| Crystal | Space group | Theory | Result |
|---|---|---|---|
| orthorhombic Rb2Al2P2S9 | Pmn21, orthorhombic | r2SCAN+rVV10 | average Bader volume of Rb 28.8 Å^3; average Bader volume of Al 5.1 Å^3; average Bader volume of P 10.3 Å^3; average Bader volume of S 33.6 Å^3 |
| tetragonal Ba2NiPt3Sb4 | P-4m2, tetragonal | r²SCAN | average Bader volume of Ba 25.2 Å^3; average Bader volume of Ni 16.8 Å^3; average Bader volume of Pt 25.4 Å^3; average Bader volume of Sb 23.9 Å^3 |
| rhombohedral Pt2Cu2Ge | R-3m, rhombohedral | r²SCAN | average Bader volume of Pt 17.8 Å^3; average Bader volume of Cu 10.8 Å^3; average Bader volume of Ge 11.6 Å^3 |
| tetragonal La2Ru3RhGe4 | P-4m2, tetragonal | r²SCAN | average Bader volume of La 21.2 Å^3; average Bader volume of Ru 18.9 Å^3; average Bader volume of Rh 19.2 Å^3; average Bader volume of Ge 17.4 Å^3 |
| cubic CaCd3O4 | Pm-3m, cubic | r²SCAN | average Bader volume of Ca 11.0 Å^3; average Bader volume of Cd 14.2 Å^3; average Bader volume of O 12.9 Å^3 |
| orthorhombic V3NiP2 | Pmc21, orthorhombic | r²SCAN | average Bader volume of V 9.9 Å^3; average Bader volume of Ni 11.1 Å^3; average Bader volume of P 16.1 Å^3 |
| cubic K2TcBr6 | Fm-3m, cubic | r2SCAN+rVV10 | average Bader volume of K 22.7 Å^3; average Bader volume of Tc 13.7 Å^3; average Bader volume of Br 35.4 Å^3 |
| Pd15Ga4Bi | P4/mmm | r²SCAN | average Bader volume of Pd 15.8 Å^3; average Bader volume of Ga 12.0 Å^3; average Bader volume of Bi 18.1 Å^3 |
| Ti3Nb2Ga2 | R-3m | r²SCAN | average Bader volume of Ti 12.0 Å^3; average Bader volume of Nb 19.6 Å^3; average Bader volume of Ga 20.6 Å^3 |
| orthorhombic CaYGa6 | Pmm2, orthorhombic | r²SCAN | average Bader volume of Ca 13.9 Å^3; average Bader volume of Y 17.0 Å^3; average Bader volume of Ga 21.2 Å^3 |
| monoclinic Nb2WS6 | C2/m, monoclinic | r2SCAN+rVV10 | average Bader volume of W 13.6 Å^3; average Bader volume of Nb 11.7 Å^3; average Bader volume of S 23.0 Å^3 |
| Ba4Mg3In | P4/mmm | r²SCAN | average Bader volume of Ba 35.2 Å^3; average Bader volume of Mg 46.2 Å^3; average Bader volume of In 48.8 Å^3 |